According to PBEsol ΔSCF on HSE06 geometries, an In atom (bonded to 4 O at 2.08 to 2.14 Å and 1 Cl at 2.57 Å; bonded to the added Cl; 0.6 Å into the amorphous InGaZnO4 from the interface) at an O vacancy with added Cl (charge +1; 1.5 Å into the amorphous InGaZnO4 from the interface) in a stack of all-amorphous SiO2-on-InGaZnO4 stack (remark: atoms' shifts narrowly missed their lab check; one small model of the interface; a final state kept from drawing electrons into an empty level) has a XPS binding-energy shift of In 3d from the same atom's defect-free value of 0.74 eV, an In 3d core-level shift in the initial-state approximation, with respect to the same atom in the absence of the defect of 0.84 eV and a final-state relaxation contribution to the In 3d BE shift vs. the same atom with no defect of -0.10 eV.
According to r²SCAN ΔSCF, an In atom (neighbours O at 2.10, 2.17, 2.20 and 2.23 Å; H at 1.75 Å; nearest metal In at 3.02 Å; 1.75 Å from the defect) at an O vacancy holding one H (charge -1; as H on metal; the missing O was bonded to 4 In; nearest metals In at 1.9 Å, In at 2.0 Å, In at 2.3 Å, In at 2.9 Å and Zn at 3.7 Å) in amorphous In-Zn oxide (In:Zn = 5:1) (remark: not checked against measurements; a learned potential made the glass; it may ionize in a larger cell; metals trap two of the electrons, and in HSE06 such forms are almost never as stable as charge +1; without the cell's charged background, about 0.2 eV higher per unit of positive charge) has an In 3d core-level shift (CLS) from the mean In binding energy in the pristine film of -0.33 eV.
At the HSE06 ΔSCF on r²SCAN geometries level, the nearest metal to an H on metal at interstitial H (charge -1) in amorphous In-Ga-Zn oxide (In:Ga:Zn = 2:1:3) (remark: not checked against measurements; a learned potential made the glass; without the cell's charged background, about 0.2 eV higher per unit of positive charge; some sites include a lasting rearrangement of the glass; most sites probably have a lower form) shows a mean In 3d binding-energy shift of the 3 sites coordinated by 4 O and 1 H, referenced to the mean for In in the defect-free film of -0.14 eV and a mean In 3d binding-energy shift of the 3 sites coordinated by 5 O and 1 H, referenced to the mean for In in the defect-free film of -0.18 eV.
According to LAK ΔSCF on r²SCAN geometries, an In atom (neighbours O at 2.03, 2.06, 2.10, 2.17 and 2.36 Å; nearest metal Zn at 3.00 Å; 1.95 Å from the defect) at an O vacancy (charge +2; the missing O was bonded to 2 In and 2 Zn; nearest metals Zn at 1.9 Å, In at 1.9 Å, Zn at 2.0 Å, In at 2.5 Å and Zn at 3.0 Å) in amorphous In-Zn-O with In:Zn = 1:2 (remark: not checked against measurements; a learned potential made the glass; without the cell's charged background, about 0.2 eV higher per unit of positive charge) has an In 3d core-level shift (CLS) from the mean In binding energy in the pristine film of 0.32 eV.
At the r²SCAN ΔSCF level, an In atom (neighbours O at 2.12, 2.14, 2.15, 2.19, 2.29 and 2.45 Å; nearest metal Ga at 3.16 Å; 2.88 Å from the defect) at interstitial H (charge +1; as a hydroxyl; nearest metals Ga at 2.5 Å, Zn at 2.6 Å, Zn at 2.8 Å, In at 2.9 Å and In at 2.9 Å) in amorphous mixed oxide of indium, gallium and zinc in the atomic proportions 2:3:1 (remark: not checked against measurements; a learned potential made the glass; without the cell's charged background, about 0.2 eV higher per unit of positive charge) shows an In 3d core-level shift (CLS) from the mean In binding energy in the pristine film of 0.31 eV.
According to r²SCAN ΔSCF, an In atom (with a share of the trapped electrons; neighbours O at 2.14, 2.27, 2.28, 2.37 and 2.38 Å; nearest metal Zn at 2.76 Å; 1.83 Å from the defect) at an O vacancy (charge 0; the missing O was bonded to 2 In and 2 Zn; nearest metals Zn at 1.6 Å, Zn at 1.8 Å, In at 1.8 Å, In at 2.5 Å and Zn at 3.7 Å) in amorphous mixed oxide of indium, gallium and zinc in the atomic proportions 3:1:1 (remark: not checked against measurements; a learned potential made the glass) has an In 3d core-level shift (CLS) from the mean In binding energy in the pristine film of -0.14 eV.
According to r²SCAN ΔSCF, an In atom (with a share of the trapped electrons; neighbours O at 2.17, 2.17, 2.22 and 2.32 Å; nearest metal Zn at 2.74 Å; 2.77 Å from the defect) at interstitial H (charge -1; as a hydroxyl; nearest metals Zn at 2.4 Å, Zn at 2.5 Å, Zn at 2.7 Å, Zn at 2.8 Å and In at 2.8 Å) in amorphous In-Zn oxide (In:Zn = 1:5) (remark: not checked against measurements; a learned potential made the glass; it may ionize in a larger cell; metals trap two of the electrons, and in HSE06 such forms are almost never as stable as charge +1; includes a lasting rearrangement of the glass; without the cell's charged background, about 0.2 eV higher per unit of positive charge) has an In 3d core-level shift (CLS) from the mean In binding energy in the pristine film of -0.63 eV.
According to HSE06 ΔSCF on r²SCAN geometries, an In atom (with a share of the trapped electrons; neighbours O at 2.10, 2.16 and 2.22 Å; nearest metal In at 2.90 Å; 1.87 Å from the defect) at an O vacancy (charge 0; the missing O was bonded to 3 In; nearest metals In at 1.9 Å, In at 1.9 Å, In at 2.5 Å, In at 3.0 Å and Ga at 3.4 Å) in amorphous mixed oxide of indium, gallium and zinc in the atomic proportions 3:2:1 (remark: not checked against measurements; a learned potential made the glass) has an In 3d core-level shift (CLS) from the mean In binding energy in the pristine film of -0.12 eV.
According to r²SCAN ΔSCF, a metal with a share of the trapped electrons at an O vacancy (charge 0) in amorphous In-Ga-O with In:Ga = 1:5 (remark: not checked against measurements; a learned potential made the glass; some sites include a lasting rearrangement of the glass) has an average In 3d chemical shift at 11 indium sites from the mean indium binding energy in the defect-free film of -0.34 eV, a lowest shift in In 3d core-electron binding energy (ΔCEBE) among 11 indium sites, measured from the indium mean in the defect-free film of -0.68 eV, an In 3d binding energy minus its mean over In atoms in the defect-free film, highest of 11 sites where the atom in question is In of 0.02 eV, a 1-standard-deviation spread of the In 3d XPS chemical shift over the 11 sites at which that atom is indium of 0.24 eV, a mean In 3d core-level binding-energy shift over the 7 sites bonded to 4 O (relative to the In mean in the defect-free film) of -0.33 eV and a mean In 3d core-level binding-energy shift over the 3 sites bonded to 5 O (relative to the In mean in the defect-free film) of -0.49 eV.
At the HSE06 ΔSCF on r²SCAN geometries level, an In atom (with a share of the trapped electrons; neighbours O at 2.05, 2.09, 2.41 and 2.50 Å; nearest metal In at 2.86 Å; 4.44 Å from the defect) at interstitial H (charge -1; as a hydroxyl; nearest metals Zn at 2.4 Å, In at 2.6 Å, In at 2.7 Å, In at 3.0 Å and In at 3.3 Å) in amorphous mixed oxide of indium, gallium and zinc in the atomic proportions 4:1:1 (remark: not checked against measurements; a learned potential made the glass; metals trap two of the electrons, and in HSE06 such forms are almost never as stable as charge +1; includes a lasting rearrangement of the glass; without the cell's charged background, about 0.2 eV higher per unit of positive charge) shows an In 3d core-level shift (CLS) from the mean In binding energy in the pristine film of -0.55 eV.
At the r²SCAN ΔSCF level, an In atom (with a share of the trapped electrons; neighbours O at 2.09, 2.12 and 2.16 Å; nearest metal Zn at 3.31 Å; 3.99 Å from the defect) at interstitial H (charge -1; as a hydroxyl; nearest metals Zn at 2.1 Å, Zn at 2.4 Å, In at 2.7 Å, In at 2.8 Å and In at 2.9 Å) in amorphous In-Zn-O with In:Zn = 2:1 (remark: not checked against measurements; a learned potential made the glass; it may ionize in a larger cell; metals trap two of the electrons, and in HSE06 such forms are almost never as stable as charge +1; without the cell's charged background, about 0.2 eV higher per unit of positive charge) shows an In 3d core-level shift (CLS) from the mean In binding energy in the pristine film of -1.08 eV.
According to LAK ΔSCF on r²SCAN geometries, an In atom (with a share of the trapped electrons; neighbours O at 2.10, 2.29, 2.37 and 2.45 Å; H at 2.22 Å; nearest metal Ga at 2.71 Å; 1.76 Å from the defect) at an O vacancy with one H 2.8 Å away (charge -1; as H on metal; the missing O was bonded to 2 In and 2 Ga; the metals nearest to the vacant site are In at 1.8 Å, Ga at 1.9 Å, In at 2.2 Å, Ga at 2.5 Å and Ga at 3.6 Å) in amorphous In-Ga oxide (In:Ga = 2:1) (remark: not checked against measurements; a learned potential made the glass; metals trap two of the electrons, and in HSE06 such forms are almost never as stable as charge +1; includes a lasting rearrangement of the glass; without the cell's charged background, about 0.2 eV higher per unit of positive charge) has an In 3d core-level shift (CLS) from the mean In binding energy in the pristine film of -0.09 eV.